SiGe in P$\bar{6}$m2, #187, ε_[11$\bar{2}$0] = -1%, uniaxial
functional: PET-OMat-S (machine-learned potential)
lowest optical-branch frequency at the BZ center (negative for an imaginary mode): 74.10 cm^-1

SnSi3 in P-4m2, +1.5% uniaxial strain along [110]
functional: DFT (PBE)
lowest optical-branch frequency at the BZ center (negative for an imaginary mode): 97.96 cm^-1